When the (100) surface plane of tetragonal Sr-Mg-In compound SrMgIn3 [I-4m2] (thickness t = 9.3 Å) is calculated with hybrid DFT (HSE06) (remark: doubtful: it includes the strain energy of another functional's geometry), the surface energy is 0.72 J/m².
We ran r²SCAN+D3(BJ)+SOC on the (101) surface plane of tetragonal Sr-La compound SrLa4 [I4/mmm] (thickness t = 11.0 Å) (remark: doubtful: it includes the strain energy of another functional's geometry) and found that its surface energy is 0.84 J/m².
We ran r²SCAN+D3(BJ) on the (11-20) surface plane of rocksaline MoMgN2 (thickness t = 7.2 Å) and found that its surface energy is 3.80 J/m².
We ran LAK on the (010) surface of Li2TaO3 [C2/m] (8.8 Å film) (remark: doubtful: it includes the strain energy of another functional's geometry) and found that its surface energy is 1.82 J/m².
When the (100) surface of Zr2Sn [P4/nmm] (10.2 Å film) is calculated with WC (remark: doubtful: it includes the strain energy of another functional's geometry), the surface energy is 1.96 J/m².
We ran DFT (r2SCAN) on the (110) surface of Ti2FeIr [Fm-3m] (6.4 Å film) (remark: doubtful) and found that its surface energy is 2.33 J/m².
When the (11-20) surface of Cs2K2HgSb2 [R-3m] (9.1 Å film) is calculated with HISS (remark: doubtful: it includes the strain energy of another functional's geometry), the surface energy is 0.22 J/m².
When the (001) surface of PtPS [P213] (11.6 Å film) is calculated with DFT (r2SCAN), the surface energy is 0.32 J/m².
When the (10-10) surface plane of hexagonal Sr-Ni-Cu compound Sr2NiCu [P6_3/mmc] (thickness t = 3.6 Å) is calculated with r²SCAN+rVV10, the surface energy is 0.94 J/m².
When the (110) surface plane of orthorhombic Ag-Cu-Al compound Ag2Cu3Al8 [Cmmm] (thickness t = 6.8 Å) is calculated with HSEsol (remark: doubtful: it includes the strain energy of another functional's geometry), the surface energy is 1.21 J/m².
We ran DFT (PBEsol) on the (010) surface of Ag2Se [Pnma] (4.8 Å film) and found that its surface energy is 0.38 J/m².
We ran DFT (PBEsol) on the (100) surface plane of tetragonal zirconium molybdenum nitride ZrMoN [P4/nmm] (thickness t = 8.0 Å) and found that its surface energy is 3.15 J/m².
When the (10-10) surface plane of trigonal Co-Ag-Al compound CoAgAl2 [P-3m1] (thickness t = 9.8 Å) is calculated with PBEsol+SOC (remark: doubtful: it includes the strain energy of another functional's geometry), the surface energy is 1.11 J/m².
We ran DFT (PBEsol) on the (110) surface of Ti3Ir [Fm-3m] (6.6 Å film) and found that its surface energy is 2.22 J/m².
We ran AM05 on the (110) surface plane of tetragonal Ti-Nb-Mn compound TiNb2Mn3 [P4/mmm] (thickness t = 8.5 Å) (remark: doubtful: it includes the strain energy of another functional's geometry) and found that its surface energy is 3.01 J/m².
When the (001) surface plane of monoclinic AuAsTe [C2/m] (thickness t = 6.6 Å) is calculated with DFT (PBEsol), the surface energy is 0.26 J/m².
When the (110) surface of ScAg4 [I4/m] (9.2 Å film) is calculated with SevenNet-0 (machine-learned potential), the surface energy is 1.05 J/m².
When the (101) surface plane of tetragonal silver cadmium iodide [I-42m] (thickness t = 5.7 Å) is calculated with PET-MAD-S 1.6 (machine-learned potential), the surface energy is 0.11 J/m².
When the (110) surface plane of tetragonal ordered Sn0.5Ge0.5O2 [I4_1md] (thickness t = 9.2 Å) is calculated with DFT (PBEsol), the surface energy is 1.04 J/m².
We ran DFT (r2SCAN) on the (100) surface plane of tetragonal La-Ni-Sn compound La2Ni2Sn [P4/mbm] (thickness t = 7.5 Å) and found that its surface energy is 1.12 J/m².
When the (10-10) surface plane of rhombohedral ordered PbSnSe0.5Te1.5 [R-3m] (thickness t = 6.4 Å) is calculated with PET-OMat-S (machine-learned potential), the surface energy is 0.29 J/m².
We ran PET-OMat-S (machine-learned potential) on the (100) surface plane of monoclinic Mg-In compound Mg8In3 [C2/m] (thickness t = 14.4 Å) and found that its surface energy is 0.63 J/m².
When the (0001) surface plane of rhombohedral Hf-Pd compound HfPd3 [R-3m] (thickness t = 4.6 Å) is calculated with PET-MAD-S 1.6 (machine-learned potential), the surface energy is 1.74 J/m².
When the (001) surface plane of lacunar spinel GaV4S8 [F-43m] (thickness t = 14.3 Å) is calculated with WC (remark: doubtful: it includes the strain energy of another functional's geometry), the surface energy is 0.41 J/m².
We ran vdW-DF-cx on the (110) surface plane of monoclinic Pt-Ag compound Pt4Ag [C2/m] (thickness t = 7.8 Å) (remark: doubtful: it includes the strain energy of another functional's geometry) and found that its surface energy is 2.36 J/m².
When the (100) surface plane of tetragonal Ba-Ga-Al compound BaGaAl [P4/nmm] (thickness t = 8.9 Å) is calculated with DFT (PBEsol), the surface energy is 0.81 J/m².
When the (001) surface plane of orthorhombic molybdenum nickel phosphide MoNiP [Pnma] (thickness t = 10.4 Å) is calculated with DFT (PBEsol), the surface energy is 2.27 J/m².
When the (101) surface plane of tetragonal Ti-Ru compound Ti3Ru2 [P4/mmm] (thickness t = 11.9 Å) is calculated with DFT (LDA) (remark: doubtful: it includes the strain energy of another functional's geometry), the surface energy is 3.21 J/m².
We ran DFT (PBEsol) on the (11-20) surface of Ru5Ni3 [P-6m2] (5.3 Å film) and found that its surface energy is 3.28 J/m².
When the (001) surface plane of antiperovskite Sr3GeO [Pnma] (thickness t = 7.1 Å) is calculated with PBEsol+D3 (remark: doubtful: it includes the strain energy of another functional's geometry), the surface energy is 0.93 J/m².
We ran hybrid DFT (HSE06) on the (11-20) surface plane of hexagonal Ti-In compound Ti2In [P6_3/mmc] (thickness t = 9.4 Å) (remark: doubtful: it includes the strain energy of another functional's geometry) and found that its surface energy is 1.71 J/m².
We ran DFT (PBEsol) on the (100) surface plane of tetragonal HgK2GeSe4 [I-42m] (thickness t = 15.9 Å) and found that its surface energy is 0.21 J/m².